DFT results

[PBE0] TiZrCa2Si2O10 (P-1, triclinic): mean atomic volume = 12.1 Å3/atom
[r2SCAN+U] VNa2HO2 (C2/m, monoclinic): mean atomic volume = 11.0 Å3/atom